First-principles data

HSE06 gives interstitial B (B_i) in zinc-blende SiGe (an ordered alloy, charge 0, spin 1/2, about Cs symmetry, nucleus: Ge with 4 Si at 2.41 to 2.47 Å, 3.47 Å from the atom with the most spin) (remark: this charge is never the stable one; the isotropic part lacks core polarization) an isotropic component of the germanium-73 hyperfine tensor of -23.1 MHz and a uniaxial part (A∥ − A_iso)/2 of the Ge-73 hyperfine tensor of 0.72 MHz.
PBEsol on HSE06 geometries gives a vacancy (V_Ge) in diamond-cubic Ge (No. 227) (at the measured lattice, charge -1, spin 1/2, about Cs symmetry, nucleus: Ge with 4 Ge at 2.45 to 2.47 Å, 4.2 Å from the atom with the most spin, mean of 2 alike) (remark: probably depends on the cell's size; sensitive to the k-mesh; rough, as it's sensitive to the k-mesh; the isotropic part lacks core polarization) an isotropic component of the germanium-73 hyperfine tensor of -6.17 MHz and a uniaxial part (A∥ − A_iso)/2 of the Ge-73 hyperfine tensor of -1.84 MHz.